When rhombohedral ordered GaTe0.5S0.5 in #160 is calculated with LDA+SOC, the conduction-band effective mass is 0.34 m₀.